Computed values

LAK on r²SCAN geometries gives an O atom (bonded to 1 In, 1 Ga and 1 Zn; to 1 In, 2 Ga and 1 Zn without the defect; 3.31 Å from the defect) at interstitial H (charge +1; as a hydroxyl; nearest metals In at 2.6 Å, In at 2.6 Å, Zn at 3.7 Å, Zn at 3.7 Å and Zn at 3.8 Å) in low-density amorphous InGaZnO4 (4.75 g/cm³) (remark: such values missed their lab check; a learned potential made the glass; the sign means little, as η is near 1) a C_Q (e²qQ/h) of ¹⁷O of -5.24 MHz.
transition-state theory on r²SCAN+rVV10 gives the reaction O-H* + RuO4 → O-RuO3(OH)* at a full inhibitor layer of 1,2,4-triazole (bound by triazole + OH* → C2H2N3* + H2O; 3.4 per nm²) on amorphous SiO2 with 4.1 OH/nm² (1.45 nm² cell, gas at 10 Pa) (remark: not checked against measurements; an unconfirmed saddle; one patch of a glass that a learned potential made; the slab has a lower form; with estimated vibrations) a log10(A / s⁻¹) for the reaction from the adsorbed state at 250 °C of 11.2 and a decadic logarithm of the rate coefficient in s⁻¹ for reaction out of the adsorbed state at 250 °C of -4.1.